First-principles data

At the r2SCAN level, Ta₂O₅ (tantala) [C2/m] (remark: doubtful: it relaxed to a cell whose proportions differ from the given one's by over 8%) shows a calculated band gap of 3.6 eV. Experiment gives Ta2O5 (phase not stated) a band gap of 4.0 eV (n-type).
According to PBEsol+U, TiW2 [I4/mmm] has a density of states within about 0.4 eV of the Fermi level of 0.998 states/eV per atom.
At the LDA level, Ba₃CaO₄ [Pm-3m] shows a shear modulus (Hill average) of 47.06 GPa, a Young's modulus (Hill average) of 120.4 GPa, an elastic constant C11 of 170.8 GPa, an elastic constant C12 of 50.79 GPa, an elastic constant C44 of 39.98 GPa and a Poisson's ratio (Hill average) of 0.279.
According to r2SCAN, a 2D sheet of InClBr₂ [C2] (3L) has an ionization energy of 7.8 eV.
At the r2SCAN level, a neutral Sr vacancy (site 1 of 2) in Sr3LaTaAl3O12 [Amm2] (40-atom cell) shows a density of states within about 0.4 eV of the Fermi level of 0.565 states/eV per atom.
At the PBEsol level, MnNi₃Zn₂ (10-10) [P-3m1] (d_slab = 3.5 Å) shows a net magnetic moment of 0.8 μB/atom.
According to LDA, HfCoSi [Pnma] has a density of states within about 0.4 eV of the Fermi level of 0.691 states/eV per atom.
At the r2SCAN level, ZrTi₃N₂ (010) [Amm2] (d_slab = 6.9 Å) shows a calculated band gap of 0.0 eV.